DFT results

WF6 on the GaN(0001) surface with 3/4 ML OH and 1/4 ML H2O on the top Ga atoms, adsorbed without dissociation, 0.95/nm²
functional: r2SCAN+rVV10
remark: the slab has an unscreened polarization field; the surface is metastable, as it has a lower form; a bond of the surface opens
shortest bond from adsorbate W to surface O: 1.81 Å
shortest hydrogen bond (O-H···F, from the surface's H to the acceptor): 1.51 Å
largest change in W-F bond length on adsorption: 0.126 Å

WOF4 adsorbed on hydroxylated α-Al2O3(0001), with 15.3 bridging OH per nm², coverage 0.73 per nm², intact
functional: r2SCAN+rVV10
shortest bond from adsorbate W to surface O: 2.29 Å
shortest hydrogen bond (O-H···F, from the surface's H to the acceptor): 1.88 Å
largest change in W-F bond length on adsorption: 0.041 Å
largest change in W-O bond length on adsorption: 0.010 Å

WCl5 adsorbed on α-cristobalite SiO2(101) with 4.9 single silanols per nm², coverage 0.61 per nm², intact
functional: r2SCAN+rVV10
shortest bond from adsorbate W to surface O: 2.24 Å
shortest hydrogen bond (O-H···Cl, from the surface's H to the acceptor): 2.45 Å
largest change in W-Cl bond length on adsorption: 0.060 Å

WF6 adsorbed on W(110), with half a layer of O in threefold hollows (2×1), coverage 0.88 per nm², intact
functional: rev-vdW-DF2
shortest bond from adsorbate W to surface O: 2.04 Å